Task: estimate the GFN1-xTB (tight binding) result for an Al<sub>Ge</sub> center (site 3 of 5) in Ge<sub>5</sub>Si<sub>3</sub> [P3m1, #156] (20% Al doping).
Answer: calculated electronic gap between occupied and empty levels 0.000 eV

Q: What does r²SCAN+rVV10 give for a neutral Al vacancy (next to 9 Al and 3 Mo) in MoAl5 [R-3c] (48-atom cell)?
A: The D(E) averaged from about 0.4 eV below to about 0.4 eV above E<sub>F</sub> is 0.190 states/eV per atom.